{"formula": "gas-phase reaction [B(nPr)3]2 → 2 B(nPr)3", "xc": "PBE0-D3(BJ)", "remark": "not checked against measurements; the dimer is a loose pair", "dissociation enthalpy ΔH at 298 K [kJ mol⁻¹]": 36.2, "reaction entropy at 298 K and 1 bar [J/(mol K)]": 185}
{"formula": "monoclinic gallium oxide", "case": "Cr(Ga), charge +2, spin 1/2, on the Ga site with 4 O at a mean 1.84 Å, about Cs symmetry, nucleus: Ga with 6 O at 1.91 to 2.14 Å, 3.4 Å from the atom with the most spin, mean of 2 alike", "xc": "hybrid DFT (HSE06)", "remark": "the isotropic part lacks core polarization", "⁶⁹Ga A-tensor eigenvalue of least magnitude [MHz]": 8.33, "⁶⁹Ga principal hyperfine coupling constant (second largest in magnitude) [MHz]": 8.54, "largest-magnitude principal value of the ⁶⁹Ga hyperfine tensor [MHz]": 9.79}
{"formula": "monoclinic hafnium oxide", "case": "nearest-neighbor H(i)–F(i) pair, charge +1, C1 symmetry, atom: the defect's H, with 1 O and 1 Hf as neighbours", "xc": "DFT (r2SCAN)", "∠O–H–Hf [degrees]": 66, "d(H···O) to the closest acceptor that O–H points towards [Å]": 1.85, "oxygen–oxygen distance from the donor to the closest acceptor that its O–H bond points towards [Å]": 2.5, "∠O–H···O (nearest acceptor faced by O–H) [degrees]": 122}
{"formula": "single gas-phase pair of neutral N and Mg atoms", "case": "in the lowest electronic state located", "xc": "scalar-relativistic r²SCAN", "energy of the next electron configuration found above the lowest at 0.2 Å separation [eV]": 0.32, "energy of the next electron configuration found above the lowest at 0.25 Å separation [eV]": 0.57, "energy of the next electron configuration found above the lowest at 0.3 Å separation [eV]": 0.46, "energy of the next electron configuration found above the lowest at 0.35 Å separation [eV]": 0.21, "energy of the next electron configuration found above the lowest at 0.4 Å separation [eV]": 0.29, "energy of the next electron configuration found above the lowest at 1.3 Å separation [eV]": 0.22}
{"formula": "CuAu-ordered Ga0.5Al0.5As", "sg": "P-4m2, #115", "case": "Mg(Ga), alloy with ordered site occupancies", "xc": "DD-RSH-CAM + a hydrogenic model with r²SCAN's band mass", "remark": "this method missed its lab check", "acceptor ionization energy (0/-1) [eV]": 0.04, "transition level ε(0/-1) measured down from the CBM [eV]": 1.99}
{"formula": "Ni3Mo", "sg": "Pmmn, #59", "case": "r²SCAN meta-GGA geometry, axes labelled b, c, a from longest to shortest", "xc": "hybrid DFT (HSE06)", "specific Sharvin conductance, (111) plane [×10¹⁵ S/m²]": 0.685}
{"formula": "thermal ALD of NiAl on Al/Ni-terminated NiAl(110) from Ni(CH2CHCH2)Cp, then AlCl3, then H2", "case": "doses: 10 Pa for 2 s then 100 Pa for 10 s then 100 Pa for 10 s, with 5 s purges", "xc": "a mean-field microkinetic model on optB88-vdW//rev-vdW-DF2 (worse than guessing on published processes)", "remark": "this model missed its lab check; the model has no sink for the precursor's carbon, so any that stays limits growth; no growth of NiAl, with solid C favoured; that may be false, as this functional puts deposition too far uphill; not yet steady", "net growth per cycle (GPC) of Al at 200 °C [atoms/nm²]": 0.024, "net growth per cycle (GPC) of Ni at 200 °C [atoms/nm²]": 0.11}
{"formula": "reaction Ru(C6H6)(chd)* + O* → Ru(cyclo[CH2CHCHCHCHCH])(C6H6)* + OH* on Ru(0001) precovered with 5.0 O per nm²", "case": "1.59 nm² cell, chd: 1,3-cyclohexadiene", "xc": "harmonic transition-state theory on rev-vdW-DF2", "remark": "this method missed its lab check on clean surfaces' barriers; may be too fast, as any rise to the separated fragments isn't counted", "log10 of the forward rate constant in s⁻¹ at 200 °C, per site at unit coverages": -4.1, "log10 of the forward rate constant in s⁻¹ at 300 °C, per site at unit coverages": -1.0, "log10 of the forward rate constant in s⁻¹ at 400 °C, per site at unit coverages": 1.1}
{"formula": "tungsten on the indium site with added hydrogen near the interface of a-Al2O3 on a-In3GaZn2O8", "case": "2.5 angstroms inside the In3GaZn2O8 (amorphous) from interface 1", "xc": "DFT (r2SCAN)", "remark": "one site in one model; includes a wider rearrangement of the stack; not checked against measurements", "binding energy Eb referenced to an isolated H atom, positive for a bound state, with the defect charge unchanged at +2 [eV]": 2.99}
{"formula": "zinc-blende AlAs", "sg": "F-43m", "case": "interstitial B, charge +1, no free-carrier scattering, 1e20 defects/cm³", "xc": "r²SCAN + T-matrix and Boltzmann transport", "remark": "this method missed its lab check on dopants that give free carriers; the defect's scattering is probably a little low", "lattice thermal conductivity κL at 200 K [W m-1 K-1]": 42.8, "lattice thermal conductivity κL at 400 K [W m-1 K-1]": 26.1, "lattice thermal conductivity κL at 600 K [W m-1 K-1]": 19.2}
{"formula": "third transition state in the aqueous cleavage of the Si-N bond of Si(OSiH3)2(NH2)-NHSiH3 (a cluster model of silicon oxynitride) by F⁻", "case": "3 further explicit waters, etchant at 1 mol/L, associative path; at this point: Si-O forms and H transfer", "xc": "B3LYP-D4/C-PCM", "Si–N distance to the leaving group [Å]": 1.755, "unsigned wavenumber of the imaginary mode [cm-1]": 90, "Si···O distance for the bond being formed [Å]": 2.628, "angle between the incoming and leaving groups at the reaction center [degrees]": 83}
{"formula": "polar orthorhombic HfO2 (space group 29) with a cation-site Ti fraction of 12.5%", "case": "(111) film, 0% biaxial strain, Hf28Ti4O64 SQS cell, single domain, axis 1 = long axis, axis 3 ∥ P (fluorite reference)", "xc": "DFT (r2SCAN)", "remark": "not checked against measurements", "e33 piezoelectric coefficient [C m⁻²]": -2.15, "e31 piezoelectric coefficient [C m⁻²]": -4.05, "e32 piezoelectric coefficient [C m⁻²]": -2.50, "e15 piezoelectric coefficient [C m⁻²]": -0.64, "e24 piezoelectric coefficient [C m⁻²]": 0.57}
{"formula": "amorphous In-Ga-Zn-O (In:Ga:Zn = 1:3:6)", "case": "O atom (bonded to 2 In and 1 Zn; 3.62 Å from the defect) at interstitial H (charge +1; as a hydroxyl; nearest metals Ga at 2.4 Å, Zn at 2.4 Å, Zn at 2.6 Å, Ga at 3.2 Å and Zn at 3.4 Å)", "xc": "LAK on r²SCAN geometries", "remark": "such values missed their lab check; a learned potential made the glass", "nuclear quadrupole coupling constant C_Q of ¹⁷O [MHz]": 5.44}
{"formula": "the gas-phase dissociation Se(NMe2) → Se + NMe2", "xc": "ωB97M-V//ωB97X-D3(BJ)", "remark": "not checked against measurements", "bond dissociation energy at 0 K [eV]": 2.45}
{"formula": "Zr2Al2O7 in the amorphous state", "case": "reaction Zr-O + H2O → Zr-OH + H-O of one molecule with one Zr-O bond, attack at Zr in 8-fold O coordination, breaking a typical 2.28 Å bond to O, which has 2 Al and 2 Zr nearest neighbors and bond angles of 99°, 102° and 135° with that bond", "xc": "r²SCAN+rVV10", "remark": "barely checked against measurements; a learned potential made the glass; other bonds change too; probably about 0.2 eV too low, to judge by coupled cluster on molecules; the search is unsure in glasses with a metal; the highest of 2 saddles; the attacked bond doesn't fully break; a higher saddle may lie on the way", "E(TS) − E(free molecule) − E(empty glass) [eV]": 2.08, "barrier height from the molecule's lowest-energy configuration adjacent to the bond [eV]": 0.27}
{"formula": "W (tungsten)", "sg": "Im-3m, #229", "xc": "PBEsol + Boltzmann transport", "EMFP at 295 K (ρλ product / phonon-limited resistivity) [nm]": 15.7, "λe (current-weighted, T = 295 K) [nm]": 17.6}
{"formula": "amorphous InGaZnO4 of low density (5.53 g/cm³)", "case": "O atom (neighbours Zn at 1.88 Å (which has 3 O), Ga at 1.89 Å (4 O), Zn at 2.07 Å (4 O), Zn at 2.09 Å (4 O); 2.21 Å from the defect) at an O vacancy (charge +2; the missing O was bonded to 2 Ga and 3 Zn; nearest metals Zn at 2.1 Å, Ga at 2.2 Å, Zn at 2.4 Å, Zn at 2.4 Å and Ga at 2.8 Å), 1 eV broadening, energy scale calibrated to ZnO's measured peak", "xc": "r²SCAN with half a core hole", "remark": "such values missed their lab check; a learned potential made the glass; includes a lasting rearrangement of the glass", "E_onset (O K-edge, σ = 0.25 Mb) [eV]": 532.74, "E_centroid (O K-edge XAS, 528–548 eV) [eV]": 538.99, "photon energy hν of the single maximum in the O K-edge photoabsorption cross-section [eV]": 535.1}
{"formula": "freestanding ZrO2 membrane with (010) faces and 6 cation layers, derived from the monoclinic P21/c polymorph", "case": "1 O replaced by 2 Cl apiece on each surface per 27 Å² cell", "xc": "r²SCAN+rVV10", "remark": "the same calculation in HSE06 missed its lab check; the k-mesh can miss a band edge", "IE from the bulk valence band edge (two-face mean) [eV]": 8.58}
{"formula": "diamond cubic silicon", "sg": "Fd-3m, #227", "case": "Be(Si), total magnetization (μB): 1 for q = -1, 0 for q = -2", "xc": "HSE06 + one-dimensional multiphonon theory", "remark": "from an extrapolated curve; other routes probably dominate; such values missed their lab check badly, and real capture can be far faster", "direct nonradiative multiphonon hole capture cross section at T = 300 K, initial charge state -2 [cm²]": 2.7e-14, "direct nonradiative multiphonon hole capture cross section at T = 150 K, initial charge state -2 [cm²]": 2.1e-14, "direct nonradiative multiphonon hole capture cross section at T = 450 K, initial charge state -2 [cm²]": 4e-14, "direct multiphonon rate coefficient for hole capture at T = 300 K into the defect with initial charge q = -2 [cm³/s]": 4.2e-07, "Ea(σp) near 300 K, q = -2 before capture [eV]": 0.02}
{"formula": "the reaction WO2Cl2(g) + 5 SiH3CH3(g) → WSi2(s) + SiCl2(g) + 2 SiO(g) + 15/2 H2(g) + 5 CH3(g)", "xc": "ωB97M-V with measured sublimation enthalpies and rev-vdW-DF2's formation energy of the solid", "remark": "this method missed its lab check", "enthalpy change of the reaction at 298 K [eV]": 11.62}
{"formula": "C (carbon)", "sg": "Fd-3m, #227", "case": "Ir(C), charge -1, atom: Ir with 13 C at 1.84 to 2.58 Å, part of the defect", "xc": "PBEsol ΔSCF on r²SCAN geometries", "remark": "such values missed their lab check, which had only other elements; the frozen core may make Ir's shifts too large", "Ir 4f core-level shift with respect to Ir_C in the +1 charge state [eV]": -3.33}
{"formula": "added Zr atom in a-Ta36Si14N50", "case": "atom relaxed after insertion at the largest voids, unweighted mean over sites", "xc": "DFT (r2SCAN)", "remark": "not checked against measurements; a learned potential made the glass; the glass settled further at some sites", "E_sol (ref. bulk Zr) [eV]": -1.85}
{"formula": "W solutes at the symmetric Σ11 (113)[1-10] tilt boundary in fcc Rh", "case": "substitutional solute on the Rh site, 2.78 atoms nm⁻²", "xc": "DFT (r2SCAN)", "remark": "the solute's site lies off the boundary plane", "nearest-neighbour W–Rh spacing (minimum) [Å]": 2.62, "net Bader charge of the W solute atom [e]": 1.18, "expansion normal to the boundary relative to the clean boundary [Å]": 0.02}
{"formula": "Cu2O(100) surface bearing 5.6 bridging OH groups per nm², representing the native oxide of copper", "case": "bis(ethylcyclopentadienyl)ruthenium adsorbed on a full inhibitor layer of aniline (bound by aniline + OH* → C6H6N* + H2O; 4.2 per nm²), less one molecule per cell,, in-plane cell area 1.43 nm², pressure of the gas 10 Pa", "xc": "transition-state theory on r²SCAN+rVV10", "remark": "not checked against measurements; with estimated vibrations", "log10 of the equilibrium fractional coverage of the molecular (non-dissociated) precursor state at 250 °C, ignoring its reactions": -7.4}
{"formula": "β-phase Si3N4(0001) with surface group densities of 6.0 nm⁻² (NH2) and 6.0 nm⁻² (NH)", "case": "reaction N-AlMe2* + NH3 → N-AlMe(NH2)* + CH4 (co-reactant's ligand exchange; following N-H* + AlMe3 → N-AlMe2* + CH4; the grafted Al is bonded to one N and two NH2 of the surface), 1.50 nm² simulation cell", "xc": "transition-state theory on ωB97M-V//r²SCAN+rVV10", "remark": "r2SCAN+rVV10 missed its lab check on barriers", "base-10 logarithm of the per-site rate (s⁻¹, per free site) of barrier crossing from the gas at 1 Torr and 100 °C": -17.0, "base-10 logarithm of the per-site rate (s⁻¹, per free site) of barrier crossing from the gas at 1 Torr and 200 °C": -13.0, "base-10 logarithm of the per-site rate (s⁻¹, per free site) of barrier crossing from the gas at 1 Torr and 300 °C": -10.3, "base-10 logarithm of the per-site rate (s⁻¹, per free site) of barrier crossing from the gas at 1 Torr and 400 °C": -8.4, "log10 of the rate constant in s⁻¹ from the adsorbed state at 100 °C": -11.1, "log10 of the rate constant in s⁻¹ from the adsorbed state at 200 °C": -6.2}
{"formula": "a-InGaO (In:Ga = 3:1)", "case": "O atom (bonded to 3 In; 2.55 Å from the defect) at an O vacancy holding one H (charge -1; as H on metal; the missing O was bonded to 4 In; nearest metals Ga at 1.6 Å, In at 2.2 Å, In at 2.3 Å, In at 2.6 Å and In at 3.7 Å)", "xc": "HSE06 on r²SCAN geometries", "remark": "such values missed their lab check; a learned potential made the glass; it may ionize in a larger cell; metals trap two of the electrons, and in HSE06 such forms are almost never as stable as charge +1", "nuclear quadrupole coupling constant C_Q of ¹⁷O [MHz]": 5.11}
{"formula": "Co (cobalt)", "sg": "P6_3/mmc, #194", "case": "unsupported (10-10) film with a thickness of 0.43 nm, made, 4-atomic-layer slab, both surfaces Co-terminated and cut 0.71 Å above the next layer, T = 300 K, transport along [1-210], projected onto atomic spheres", "xc": "DFT (PBEsol)", "fraction of the ballistic conductance carried by layer 1 from the top [%]": 28.3, "fraction of the ballistic conductance carried by layer 2 from the top [%]": 21.7}
{"formula": "amorphous In-Ga-Zn-O (In:Ga:Zn = 4:2:3)", "case": "O atom (bonded to 2 In and 1 Ga; 3.80 Å from the defect) at an O vacancy (charge 0; the missing O was bonded to 3 In and 1 Zn; nearest metals In at 1.7 Å, In at 2.1 Å, Zn at 2.4 Å, In at 2.7 Å and Zn at 3.1 Å)", "xc": "HSE06 on r²SCAN geometries", "remark": "such values missed their lab check; a learned potential made the glass; it may ionize in a larger cell", "nuclear quadrupole coupling constant C_Q of ¹⁷O [MHz]": 5.37}
{"formula": "α-quartz SiO2", "sg": "P3221", "case": "Cu migration by the interstitial mechanism, path: the lowest for long-range travel along one line, charge +1", "xc": "DFT (r2SCAN)", "remark": "not checked against measurements", "migration energy Em at ΔV/V0 = -1.5% (hydrostatic) [eV]": 0.056, "migration energy Em at ΔV/V0 = +1.5% (hydrostatic) [eV]": 0.049, "migration energy at -2% biaxial strain in the (001) plane [eV]": 0.067, "migration energy at +2% biaxial strain in the (001) plane [eV]": 0.043, "diffusion barrier for the most favourable orientation under uniaxial [100] loading, strain -1% [eV]": 0.060, "diffusion barrier for the most favourable orientation under uniaxial [100] loading, strain +1% [eV]": 0.039}
{"formula": "Mo(110) slab with a p(2×1) array of O adatoms in threefold-coordinated hollows (½ monolayer)", "case": "C atom (in C2H5Zn; bonded to 2 H, C and Zn) of reacted ZnEt2 (split into C2H5Zn (on Mo) and C2H5 (on Mo)), θ = 0.89 nm⁻²", "xc": "r²SCAN+rVV10", "remark": "other products may be lower", "d_C-H [Å]": 1.09, "bonded C–C distance [Å]": 1.53, "d_C-Zn [Å]": 1.95, "height along the surface normal, measured from the adsorbate-free slab's topmost heavy atom [Å]": 3.0}
{"formula": "clean TiN(100) surface", "case": "reaction [C4H10N]* + MoCl5 → Cl* + [C4H10N]MoCl4 at a full inhibitor layer of butylamine (bound by BuNH2 → C4H10N* + ½ H2; 5.6 per nm²), 1.78 nm² periodic slab model", "xc": "optB88-vdW//r²SCAN+rVV10", "remark": "not checked against measurements; the separated products may be too high", "energy of the separated products relative to the separated reactants [eV]": -0.87}
{"formula": "gaseous GaBr2(CO)", "case": "name: dibromo(carbonyl)gallium", "xc": "ωB97M-V//ωB97X-D3(BJ)", "remark": "not checked against measurements", "adiabatic electron affinity (anion is a weakly bound complex of fragments) [eV]": 3.14}